Computed values

According to PBEsol+D3(BJ), neutral interstitial S (S_i) in monoclinic AgCdKS2 (P2/c, No. 13) (30-atom cell, from the pure elements) (remark: doubtful: it includes the strain energy of another functional's geometry) has an E_f of -0.04 eV.

At the r2SCAN meta-GGA level, monoclinic Mg2SSe4TeZn4 (Cm, No. 8) shows a directionally averaged hole effective mass (harmonic mean) of 0.419 mₑ, a median optical transition energy E_med of 5.977 eV and a ΔH_mix relative to MgZn2Se2Te (Imm2) and MgZn2Se2S (Imm2) of 9.574 meV per atom.

According to DFT (PBEsol), the (100) surface of Mg6CuZn (I4/mmm) (4.4 Å film) has a calculated electronic band gap of 0.00 eV.

According to PBEsol+DMFT, β-RuP4 (P-1) has a largest long-lived d-shell local moment in the paramagnetic state of 0.000 μB and a maximum equal-time d-shell moment of 1.343 μB.

According to DFT (PBEsol), monoclinic Se3YZr (P21/m, No. 11) has a bulk modulus B of 75 GPa.

In the lab, SiO2 (amorphous, fused silica) shows a band gap of 9.0 eV (298 K). According to HSE06 hybrid DFT, orthorhombic silica (SiO2) (P212121, No. 19) has a calculated largest gap near E_F of 7.505 eV and a calculated energy of the lowest unoccupied state relative to the highest occupied state of 7.505 eV.

At the r2SCAN+rVV10+SOC level, neutral H at an interstitial site (H_i) in cubic Ba2NbO6Ti (Fm-3m, No. 225) (30-atom cell) shows a density of states within about 0.4 eV of the Fermi energy of 0.252 states/eV per atom.

According to DFT (PBEsol), a (100)-oriented surface of tetragonal Co3Cu3Ni (I4mm, No. 107) (5.0 Å film) has a mean nearest-neighbour (NN) spacing of 2.371 angstrom, a slab thickness d between the centres of the outermost atoms of 3.980 angstrom and a minimum distance between any two atoms of 2.231 angstrom.

At the DFT (PBEsol) level, a substitutional Bi impurity at the Sn site (Bi_Sn) in trigonal Ge5Se5SnTe (P3m1, No. 156) (1 in 4) shows a calculated largest gap near E_F of 0.233 eV and a calculated energy of the lowest unoccupied state relative to the highest occupied state of 0.000 eV.

According to OFR2, a neutral N vacancy (V_N) (next to 4 Mo and 2 Nb) in orthorhombic MoN2Nb (Pmma, No. 51) (32-atom cell, from the pure elements) (remark: doubtful: it includes the strain energy of another functional's geometry) has an E_f of 2.64 eV.

At the r2SCAN meta-GGA level, a (100)-oriented surface of tetragonal GaNbZr (P4/nmm, No. 129) (3.8 Å film) shows a density of states within about 0.2 eV of the Fermi energy of 1.196 states/eV per atom.

According to HSE06 hybrid DFT, a neutral Ga antisite on the S site (Ga_S) in a sheet of Ga2STe (48-atom cell, from the pure elements) (remark: doubtful: it includes the strain energy of another functional's geometry) has an E_f of 2.73 eV.

At the DFT (PBEsol) level, rhombohedral Ba3Ge2O9Si (R-3m, No. 166) shows a directionally averaged hole effective mass (harmonic mean) of 2.065 mₑ, a G_Hill of 75.45 GPa, a Young's modulus (Voigt–Reuss–Hill average) of 189.6 GPa, a second-order elastic constant C11 of 234.6 GPa, a second-order elastic constant C12 of 81.84 GPa and a second-order elastic constant C13 of 50.90 GPa.

At the WC level, a (010)-oriented surface of monoclinic CLa6O5 (C2/m, No. 12) (16.4 Å film) shows a density of states within about 0.2 eV of the Fermi energy of 0.505 states/eV per atom.

According to rev-vdW-DF2, an ultrathin sheet of orthorhombic HfSe5 (Cmcm, No. 63) (1 layer) has an E_f of -0.61 eV per atom.

At the DFT-LDA level, a substitutional Zn impurity at the Al site (Zn_Al) (site 2 of 5) in trigonal Al5As4GaSb2 (P3m1, No. 156) (1 in 20) (remark: doubtful) shows a M_tot per cell of 0.001 μB and a largest atomic spin magnetic moment of 0.000 μB.

According to r2SCAN+D3(BJ), Sb substituting for S in 2H-TaS2 (P63/mmc) (1 in 16) has an a-axis lattice constant of 3.316 angstrom, a c lattice constant of 12.10 angstrom, an average bond length at the dopant site (3 nearest neighbors) of 2.876 angstrom and a volume change per atom of -0.165 %.

At the DFT (PBEsol) level, a substitutional Mo impurity at the Ti site (Mo_Ti) in G-phase Al16Co7Ti6 (1 in 6) shows a ΔE_sub of 0.36 eV.

According to PET-OMat-S (machine-learned potential), monoclinic Hf2N2Ti (C2/m, No. 12) has a lowest Γ-point phonon frequency excluding acoustic modes (imaginary reported as negative) of 118.4 cm⁻¹.

According to MACE-MPA-0 (machine-learned potential), Cu2Au2In5Sn3 (Fmm2) has a mean atomic volume of 23.9 Å^3/atom.

According to HSE06 hybrid DFT, a neutral Fe vacancy (V_Fe) in trigonal Ba3Fe2InO9 (P-3m1, No. 164) (30-atom cell) (remark: doubtful) has a M_tot per cell of 8.286 μB.

According to r2SCAN meta-GGA, a substitutional Al impurity at the Sn site (Al_Sn) (9-fold site) in monoclinic Ca3Ni2Sn4 (C2/m, No. 12) (1 in 16) has a density of states within about 0.4 eV of the Fermi energy of 0.488 states/eV per atom.

At the HSE06 hybrid DFT level, a (11-20)-oriented surface of rhombohedral Cl6RbW (R-3m, No. 166) (9.5 Å film) shows a density of states within about 0.2 eV of the Fermi energy of 0.650 states/eV per atom.

According to DFT (PBEsol), a substitutional Mg impurity at the Sn site (Mg_Sn) in A15 niobium-tin (1 in 8) has a density of states within about 0.4 eV of the Fermi energy of 1.183 states/eV per atom.